Compound & Symmetry & System & Method & Remark & Result & measured \\
\hline
BaPbHf2O6 & Pmm2 & +2.4% uniaxial strain along [001] & DFT (PBEsol) & - & longest distance from Ba to its first shell of neighbours 3.119 Å; mean transverse strain -0.572 % & - \\
CsRbZrCl6 & F-43m, no. 216 & uniaxial strain ∥ [110]: -1.6% & PET-OMAD-S (machine-learned potential) & - & energy relative to the unstrained cell 0.399 meV/atom; uniaxial stress, positive in tension -0.283 GPa & - \\
Li3LaBi2 & P-3m1, no. 164 & (0001) plane strained biaxially by +2%, remaining dimensions unchanged & r2SCAN+D3(BJ)-ATM & - & energy relative to the unstrained cell 5.970 meV/atom; mean in-plane stress, positive in tension 1.903 GPa & - \\
TiSn3S8 & R-3m, no. 166 & - & MACE-MPA-0 (machine-learned potential) & - & lowest optical phonon at the zone centre (negative if imaginary) 53.28 cm⁻¹ & - \\
Bi2Cr2Al2O9 & Pbam, no. 55 & - & PBE+U & - & lattice constant a 7.951 Å; lattice constant b 8.380 Å; lattice constant c 5.930 Å & - \\
spinel FeCr2O4 & - & +2% biaxial strain parallel to (001) & r2SCAN+rVV10 & - & net magnetic moment 0.29 μB/atom & unstrained FeCr2O4 (spinel, Fd-3m): saturation moment per atom = 0.12 μB (4.2 K, at 10 kOe) \\
HfZrS2Se2 & - & freestanding sheet & r2SCAN meta-GGA & - & calculated smallest direct gap 1.066 eV & - \\
Fe3Sb & Pm-3m, no. 221 & - & DFT (PBEsol) & - & elastic constant C12 113.7 GPa; elastic constant C44 77.79 GPa; largest spin moment on one atom 2.328 μB; Poisson's ratio (Hill average) 0.332; longitudinal speed of sound in a polycrystal 4.668 km/s; transverse speed of sound in a polycrystal 2.339 km/s & - \\
CoNiTi2O6 & R3, no. 146 & uniaxial strain ∥ [0001]: +1.5% & DFT (PBEsol) & - & volume 10.0 Å³/atom & - \\
Fe2Pt3Ni3 & Pmmm, no. 47 & - & MACE-MPA-0 (machine-learned potential) & - & volume 13.2 Å³/atom & - \\
Ge2Si9C & P3m1, no. 156 & - & PET-MAD-S 1.6 (machine-learned potential) & - & shear modulus (Hill average) 58.44 GPa; Young's modulus (Hill average) 144.8 GPa; elastic constant C11 169.7 GPa; elastic constant C12 57.07 GPa; elastic constant C13 39.58 GPa; elastic constant C33 222.0 GPa & - \\
In3NAsSb & P3m1, no. 156 & +0.8% biaxial strain parallel to (0001) & DFT (PBEsol) & - & density of states within about 0.4 eV of the Fermi level 0.149 states/eV per atom; energy relative to the unstrained cell 1.032 meV/atom; mean in-plane stress, positive in tension 0.757 GPa & - \\
Mg3Cd4SeTe6 & Cm & +2% biaxial strain in the (001) plane, other dimensions held & DFT (PBEsol) & - & mean distance to the nearest neighbour 2.770 Å; shortest distance from Cd to its first shell of neighbours 2.682 Å; longest distance from Cd to its first shell of neighbours 2.844 Å & - \\
Ba2CoZnS4 & P4/mmm, no. 123 & - & DFT (PBEsol) & doubtful & net magnetic moment 0.20 μB/atom & - \\
ScTaNb2Mn2 & Imm2, no. 44 & -3% biaxial strain parallel to (001) & DFT (PBEsol) & - & lattice constant a 4.942 Å; lattice constant b 5.222 Å; lattice constant c 7.222 Å; density 9.294 g/cm³; mean distance to the nearest neighbour 2.647 Å; shortest distance from Nb to its first shell of neighbours 2.546 Å & - \\
SnC & P63mc & - & GW (G0W0 from PBEsol) & - & calculated band gap 1.38 eV & - \\
MoCrC2Te2 & P2/m, no. 10 & - & PET-OMat-S (machine-learned potential) & - & shear modulus (Hill average) 57.73 GPa; Young's modulus (Hill average) 150.3 GPa; Poisson's ratio (Hill average) 0.302; longitudinal speed of sound in a polycrystal 5.358 km/s; transverse speed of sound in a polycrystal 2.855 km/s; elastic Debye temperature 371.6 K & - \\
Pt2Hg3Sn & R3m, no. 160 & - & DFT (PBE) & - & formation energy -0.09 eV/atom & - \\
Mg2CrSO8 & Amm2, no. 38 & - & DFT (PBEsol) & - & density 3.115 g/cm³; mean distance to the nearest neighbour 1.638 Å; lattice constant a 6.429 Å; lattice constant b 5.333 Å; lattice constant c 8.106 Å; mean distance from the S site to its 4 nearest neighbours 1.489 Å & - \\
cubic BaF2 & - & -3% biaxial strain parallel to (110) & DFT (PBE) & - & mean in-plane stress, positive in tension -2.962 GPa & - \\
L12 NbCo3 & - & - & RPBE & - & density of states within about 0.2 eV of the Fermi level 1.108 states/eV per atom; mean Fermi velocity 2.406 10⁵ m/s & - \\
wurtzite AlSb & - & -0.5% biaxial strain parallel to (11-20) & DFT (PBE) & - & mean electron effective mass 0.15 m_e & unstrained AlSb (F-43m): electron mass = 0.39 m_e (300 K) \\
Sr2ZrTiO6 & Pmm2, no. 25 & pressure: 8 GPa & DFT (PBEsol) & - & mean electron effective mass 1.25 m_e & - \\
Ta2NbC3 & C2/m, no. 12 & Immm configuration & DFT (PBEsol) & - & density of states within about 0.4 eV of the Fermi level 0.333 states/eV per atom & - \\
NaAlGe & P4/nmm & - & LAK & - & density of states within about 0.2 eV of the Fermi level 0.092 states/eV per atom & - \\
ZnCdW2O8 & P2, no. 3 & - & r2SCAN meta-GGA & - & mean electron effective mass 1.96 m_e & - \\
CsAgMgSe2 & P-4m2, no. 115 & - & PET-OMat-S+D3(BJ) (machine-learned potential) & - & lowest optical phonon at the zone centre (negative if imaginary) -60.76 cm⁻¹ & - \\
NaMgAs & P4/nmm, no. 129 & (001) plane strained biaxially by +2.4%, remaining dimensions unchanged & DFT (PBE) & without LO-TO splitting & highest zone-center phonon frequency 289 cm-1 & - \\
Fe2NiSi & F-43m, no. 216 & - & DFT (PBEsol) & - & formation energy -0.35 eV/atom & - \\
MoCu5 & Cm, no. 8 & lattice fixed to that of MoRu5 & DFT-LDA & - & mean distance to the nearest neighbour 2.590 Å; mean distance from the Cu site to its 12 nearest neighbours 2.662 Å & - \\
ordered Zr0.5Hf0.5N & P4/mmm, no. 123 & - & DFT (PBEsol) & doubtful: it includes the strain energy of another functional's geometry & formation energy -1.95 eV/atom & - \\
AgHgSbS3 & Cc, no. 9 & - & PET-OMAD-S (machine-learned potential) & - & shear modulus (Hill average) 15.59 GPa; Young's modulus (Hill average) 40.46 GPa; Poisson's ratio (Hill average) 0.298; longitudinal speed of sound in a polycrystal 2.887 km/s; transverse speed of sound in a polycrystal 1.550 km/s; elastic Debye temperature 182.7 K & - \\